Calculated properties

## BaCa2La (space group P4/mmm)
BLYP results
remark: doubtful: it relaxed to a cell whose proportions differ from the given one's by over 8%
formation enthalpy: 0.04 eV per atom

## Si5C4Ge (space group I-4)
HSE06 results
formation enthalpy: 0.02 eV per atom

## YCuP2 (space group I-4m2, no. 119)
RPA@r2SCAN results
remark: doubtful: it includes the strain energy of another functional's geometry
formation enthalpy: -0.87 eV per atom

## CuAl3P2S2 (space group P-4m2)
HSE06 results
formation enthalpy: -0.85 eV per atom